Computed values

Q: What does r2SCAN+rVV10 give for a surface Ni atom (bonded to 6 Al and 4 Ni, and to S of the adsorbate; level with the adsorbate-free surface's top heavy atom) beside intact adsorbed EtSH on clean NiAl(110) surface (coverage 1.08 per nm²)?
A: The shortest bond length Ni-Al is 2.50 Å, the longest bond length Ni-Al is 2.54 Å, the shortest bond length Ni-Ni is 2.90 Å, the longest bond length Ni-Ni is 2.95 Å and the bond length Ni-S (to the adsorbate) is 2.23 Å.